Compound; Space group; Case; Theory; Result; experiment
Ni2AuCuSn4; P-3m1; -; DFT (PBEsol); "N(E) within ~0.2 eV of EF 0.425 states/eV per atom; polycrystalline shear modulus in the Voigt-Reuss-Hill approximation 44.62 GPa; isotropic Young's modulus in the Voigt–Reuss–Hill (VRH) scheme 118.2 GPa; c11 156.5 GPa; c12 95.18 GPa; c13 81.44 GPa"; -
In3AlP3As; P3m1; -; HSE06 hybrid DFT; "theoretical lowest direct band-gap energy E_dir 1.408 eV; hole effective mass (harmonic mean over directions) 0.230 m_0"; -
MnAl2Ga; P63/mmc; spins 90° spiral; DFT (PBEsol); "N(E) within ~0.4 eV of EF 0.766 states/eV per atom; max. atomic spin moment ms 1.236 Bohr magnetons; energy relative to the ferromagnetically initialized state 11.39 meV per Mn atom"; -
LaPd6Sb; P4/mmm; -; DFT (PBEsol); "N(E) within ~0.2 eV of EF 0.301 states/eV per atom; polycrystalline shear modulus in the Voigt-Reuss-Hill approximation 50.18 GPa; isotropic Young's modulus in the Voigt–Reuss–Hill (VRH) scheme 135.4 GPa; c11 203.9 GPa; c12 112.0 GPa; c13 128.6 GPa"; -
PbF2; P4/nmm; -; HISS; theoretical Eg 5.8 eV; PbF2 (CaF2 type, Fm-3m): band gap = 5.0 eV (approximate)
C12H8N2Se4; P-1; -; r²SCAN+D3(BJ)-ATM; hole effective mass (harmonic mean over directions) 1.846 m_0; -
In3Se; Imm2; -; r2SCAN meta-GGA; "volumetric mass density 6.414 g cm⁻³; average nearest-neighbor distance 2.847 angstrom; cell parameter a 4.112 angstrom; length of lattice vector b 11.33 angstrom; lattice constant c 4.704 angstrom; mean distance d_avg of the 10 nearest atoms from the Se site 3.400 angstrom"; -
Ba3Fe3Si2TaO14; P321; spins parallel; DFT (PBEsol); net magnetic moment μ 0.7 μB/atom; -
AuCu2Sn4; R-3m; -; PET-OMat-S (machine-learned potential); "c44 23.34 GPa; Poisson's ratio (Voigt–Reuss–Hill average) 0.365; longitudinal acoustic velocity (polycrystalline average) 3.336 km/s; polycrystalline transverse sound velocity 1.536 km/s; Debye temperature from elastic constants 184.0 K"; -
Ta2Co; I4/mcm; -1.5% uniaxial strain along [110]; r2SCAN meta-GGA; theoretical Eg 0.0 eV; unstrained Ta2Co (C16, I4/mcm): band gap = 0 eV (a metal, no gap)
C6H14N2; P21/c; +1.5% biaxial strain in the (001) plane; HSE06+D3; electron band mass 1.32 m_0; -
CsLaSn2O6; P4/mmm; -1% uniaxial strain along [001]; BLYP; theoretical Eg 0.9 eV; -
rock-salt YN; Fm-3m; +1.12% shear strain between [001] and [110]; SevenNet-l3i5 (machine-learned potential); "E(ε) − E(0) 0.651 meV/atom; tangential stress 1.253 GPa"; -
Mg2Sc6O; Fm-3m; -; WC; N(E) within ~0.2 eV of EF 1.103 states/eV per atom; -
Ba4Ga6O12S; I-43m; -; AM05; electron band mass 0.43 m_0; -
Ti8W; I4/mmm; -; r2SCAN meta-GGA; E_form 0.1 eV per atom; -